Simulation summary

formula; space group; system; theory; result
tetragonal Al2MgS4; No. 82; gap: HSE06, wavelength: 589, thickness: 500; an independent-particle absorption spectrum (r2SCAN, shifted to HSE06's gap); "computed offset of the absorption edge above E_g 0.52 eV; spread in the absorption edge across light polarizations 0.08 eV; abs. coeff. (589 nm) 0.00 per μm; photovoltaic efficiency limit for an absorber thickness of 500 nm 0.0 %; n at 589 nm 2.13; birefringence Δn at 589 nm 0.009"
rhombohedral CsGeCl3; No. 160; gap: HSE06, wavelength: 589, thickness: 500; an independent-particle absorption spectrum (r2SCAN+rVV10, shifted to HSE06's gap); "computed offset of the absorption edge above E_g 0.02 eV; spread in the absorption edge across light polarizations 0.09 eV; abs. coeff. (589 nm) 0.00 per μm; photovoltaic efficiency limit for an absorber thickness of 500 nm 13.2 %; n at 589 nm 2.17; birefringence Δn at 589 nm 0.057"
cubic SnCs2Br6; -; gap: HSE06, wavelength: 589, thickness: 500; an independent-particle absorption spectrum (r2SCAN+rVV10, shifted to HSE06's gap); "computed offset of the absorption edge above E_g 0.41 eV; spread in the absorption edge across light polarizations 0.00 eV; abs. coeff. (589 nm) 0.00 per μm; photovoltaic efficiency limit for an absorber thickness of 500 nm 6.2 %; n at 589 nm 1.96; birefringence Δn at 589 nm 0.000"
orthorhombic BeZnO2; No. 33; gap: HSE06, wavelength: 589, thickness: 500; an independent-particle absorption spectrum (r2SCAN, shifted to HSE06's gap); "computed offset of the absorption edge above E_g 0.04 eV; n at 589 nm 1.84; birefringence Δn at 589 nm 0.026"